First-principles data

MnSb2 (I4/mcm); MS-B86bl (remark: doubtful); spin polarisation near the Fermi level: 9.24 %
BaMnFeP2 (I-4m2); r²SCAN (remark: doubtful); spin polarisation near the Fermi level: 66.26 %; largest spin moment on one atom: 3.577 μB
Co2FeSi (Fm-3m), +2.25% biaxial strain in the (001) plane; r²SCAN (remark: doubtful); spin polarisation near the Fermi level: 71.69 %
V₃Zr₃C₅N (P4/mmm, tetragonal); mTASK (remark: doubtful); spin polarisation near the Fermi level: 67.47 %
VHf₃CN₃ (Pmmm, orthorhombic), using the Hf₃TiCN₃ cell parameters; GGA-PBEsol; spin polarisation near the Fermi level: 29.30 %
In₂Cu₂Co (P3m1, trigonal), pressurized to 4 GPa; HSE (remark: doubtful); spin polarisation near the Fermi level: -27.95 %; largest spin moment on one atom: 2.009 μB
CuMoO4-III (P-1); GGA-PBEsol (remark: not the ground state); spin polarisation near the Fermi level: -15.13 %; largest spin moment on one atom: 0.540 μB
TaMoS3Te (P3m1), -1% biaxial strain in the (0001) plane; rVV10; spin polarisation near the Fermi level: -26.02 %; largest spin moment on one atom: 0.283 μB; energy relative to the unstrained cell: 2.359 meV/atom; mean in-plane stress, positive in tension: -1.496 GPa